First-principles data

Pt2NiCu9 [P4/mmm] (-2% biaxial strain in the (110) plane) was studied in DFT (LDA), where its calculated band gap equals 0.00 eV.

Within DFT-PBE, a free-standing 2D crystal of arsenic tritelluride (As2Te3) (+4.8% biaxial strain in its plane) is found to have an electron effective mass m* of 0.11 m_e.

CoNi4Si10 [R-3m] (+2% uniaxial strain along [0001]) was studied in DFT (LDA), where its average DOS within approximately ±0.4 eV of the Fermi level equals 0.229 states/eV per atom, its strain energy equals 3.985 meV per atom and its uniaxial stress σ (positive in tension) equals 4.829 GPa.

WMo3S2Te6 [Imm2] (-2.25% uniaxial strain along [100], other dimensions held) was studied in rev-vdW-DF2, where its strain energy equals 6.160 meV per atom and its uniaxial stress σ (positive in tension) equals -3.705 GPa.

PbSi3C4 [P3m1] was studied in r2SCAN0, where its calculated band gap equals 1.87 eV.

Bi2ScAlO6 [P4/mmm] was studied in DFT-PBE, where its electron effective mass m* equals 0.17 m_e.

Ni3Pd [Fm-3m] was studied in DFT-PBE, where its unit-cell parameter a equals 5.803 Å, its theoretical density equals 9.601 g cm⁻³, its mean nearest-neighbor separation equals 2.513 Å, its distance from nickel to the closest atom in its first coordination shell equals 2.513 Å and its longest center-to-vertex distance in the Ni coordination polyhedron equals 2.513 Å.

Within DFT-PBEsol, Ga2AlBN4 [Pm] (remark: doubtful) is found to have a hole effective mass m_h* harmonically averaged over directions of 0.563 m_e.